Simulation summary

the transition state of the gas-phase addition Mo((CH3)3CN)2Cl2 + SiH4 → MoH(SiH3NC(CH3)3)((CH3)3CN)Cl2 (via the spin-singlet route) was studied in ωB97X-D3(BJ), where its bond-breaking Si···H distance equals 1.66 Å, its Mayer bond order of the scissile silicon–hydrogen bond equals 0.49, its forming Mo–H bond length equals 1.90 Å, its MBO(Mo···H) for the bond being formed equals 0.41, its forming Si–N bond length equals 2.01 Å and its MBO(Si···N) for the bond being formed equals 0.57.

the transition state of the gas-phase silylation NbH3Cp2 + Si2H6 → NbH2(SiH3)Cp2 + SiH4 (via the spin-singlet route) was studied in ωB97X-D3(BJ), where its forming Si–H bond length equals 1.83 Å and its MBO(Si···H) for the bond being formed equals 0.26.

the third transition state in the aqueous cleavage of the Si-H bond of Si(SiH3)F2-H (a cluster model of silicon) by HF2⁻ with NH4⁺ (3 further explicit waters, etchant at 1 mol/L, its parts already together, associative path; at this point: Si-H breaks and H transfer) was studied in B3LYP-D4/C-PCM, where its internuclear distance of the scissile Si–H bond to the leaving group equals 1.675 Å and its absolute value of the imaginary frequency equals 882 cm-1.

the transition state in the aqueous cleavage of the Si-H bond of SiH-H on an edge of a ten-atom cage cut from silicon and capped with H, as on a (100) face (a cluster model of silicon) by water (helped by H3PO4) (3 further explicit waters, etchant at 1 mol/L, direct path with no adduct; at this point: Si-O forms, Si-H breaks and 4 H transfers) was studied in B3LYP-D4/C-PCM, where its internuclear distance of the scissile Si–H bond to the leaving group equals 1.767 Å, its absolute value of the imaginary frequency equals 565 cm-1, its forming Si–O bond distance equals 1.992 Å and its ∠(forming bond, bond to LG) equals 178 degrees.

Within B3LYP-D4/C-PCM, the intermediate in the aqueous oxidation of the Si-H bond of Si(SiH3)2(OH)-H (a cluster model of silicon) by H2O2 with F⁻ (3 further explicit waters, etchant at 1 mol/L, its parts already together, multistep oxidation; at this point: adduct) is found to have an internuclear distance of the scissile Si–H bond to the leaving group of 1.489 Å.

the first transition state in the aqueous oxidation of the Si-H bond of Si(GeH3)3-H (a cluster model of SiGe) by H2O2 with NH3 (3 further explicit waters, etchant at 1 mol/L, its parts already together, multistep oxidation; at this point: Si-O forms) was studied in B3LYP-D4/C-PCM, where its internuclear distance of the scissile Si–H bond to the leaving group equals 1.485 Å, its absolute value of the imaginary frequency equals 82 cm-1, its forming Si–O bond distance equals 2.301 Å and its ∠(forming bond, bond to LG) equals 80 degrees.

the third intermediate in the aqueous cleavage of the Si-H bond of SiF3-H by HF2⁻ with NH4⁺ (3 further explicit waters, etchant at 1 mol/L, its parts already together, associative path; at this point: adduct) was studied in B3LYP-D4/C-PCM, where its internuclear distance of the scissile Si–H bond to the leaving group equals 1.468 Å.

the third transition state in the aqueous cleavage of the Si-H bond of Si(SiH3)F2-H (a cluster model of silicon) by OH⁻ with N(CH3)4⁺ (3 further explicit waters, etchant at 1 mol/L, its parts already together, associative path; at this point: 2 H transfers) was studied in B3LYP-D4/C-PCM, where its internuclear distance of the scissile Si–H bond to the leaving group equals 5.231 Å and its absolute value of the imaginary frequency equals 1186 cm-1.

Within B3LYP-D4/C-PCM, the second transition state in the aqueous cleavage of the Si-H bond of Si(GeH3)3-H (a cluster model of SiGe) by HF2⁻ with NH4⁺ (3 further explicit waters, etchant at 1 mol/L, its parts already together, associative path; at this point: Si-H breaks and H transfer) is found to have an internuclear distance of the scissile Si–H bond to the leaving group of 1.854 Å and an absolute value of the imaginary frequency of 272 cm-1.

the third transition state in the aqueous cleavage of the Si-H bond of SiH2(OH)-H by F⁻ (3 further explicit waters, etchant at 1 mol/L, associative path; at this point: H transfer) was studied in B3LYP-D4/C-PCM, where its internuclear distance of the scissile Si–H bond to the leaving group equals 4.376 Å and its absolute value of the imaginary frequency equals 344 cm-1.

Within ωB97X-D3(BJ), the reactant complex of the gas-phase protolysis SiH(N(CH3)2)3 + HCl → SiCl(N(CH3)2)3 + H2 (multiplicity = 1) is found to have a d(Si–H) for the bond broken by the reaction of 1.49 Å, a Mayer bond order (MBO) of the Si–H bond cleaved during the reaction of 0.98, a d(H–Cl) for the bond broken by the reaction of 1.37 Å, a Mayer bond order (MBO) of the H–Cl bond cleaved during the reaction of 0.82, a d(Si–Cl) for the bond formed by the reaction of 3.83 Å and a Mayer bond order of the Si–Cl bond formed in the reaction of 0.04.

Within B3LYP-D4/C-PCM, the second transition state in the aqueous cleavage of the Si-H bond of Si(SiH3)2(OH)-H (a cluster model of silicon) by HF2⁻ with NH4⁺ (3 further explicit waters, etchant at 1 mol/L, its parts already together, associative path; at this point: Si-H breaks and H transfer) is found to have an internuclear distance of the scissile Si–H bond to the leaving group of 1.861 Å and an absolute value of the imaginary frequency of 907 cm-1.